[revTPSS] Ce-Rh-Cd-In compound CeRhCd2In3 (space group #115) (remark: doubtful: it includes the strain energy of another functional's geometry): E_form = -0.32 eV atom⁻¹
[SevenNet-l3i5 (machine-learned potential)] Ta5CN4 (space group #166), at 4.5 GPa: mean atomic volume = 10.8 Å3/atom
[PBEsol] Zr2SnSiO8 (space group #119), +1% biaxial strain in the (001) plane: me* = 0.72 m_0
[PBE] In3Ga2PAs4 (space group #44), +6.75% shear strain between [001] and [010]: strain energy Es = 14.54 meV per atom, τ = 2.587 GPa